- CSi (F-43m), 90° Shockley partials, Burgers vector 1/6⟨112⟩, line along ⟨110⟩, glide plane (111), core structure: glide set, with the single-period reconstruction, dipole array with cores 15 Å apart: dielectric-dependent r2SCAN hybrid on r2SCAN geometries (remark: the same calculation in r2SCAN missed its lab check) core energy relative to the lowest-energy core structure in r2SCAN, average of the C and Si cores 0.084 eV/Å
- AlP (F-43m), 90° Shockley partials, Burgers vector 1/6⟨112⟩, line along ⟨110⟩, glide plane (111), core structure: glide set, with the single-period reconstruction, dipole array with cores 19 Å apart: dielectric-dependent r2SCAN hybrid on r2SCAN geometries (remark: the same calculation in r2SCAN missed its lab check; the cell has little or no gap, so it may not be converged) core energy relative to the lowest-energy core structure in r2SCAN, average of the Al and P cores 0.045 eV/Å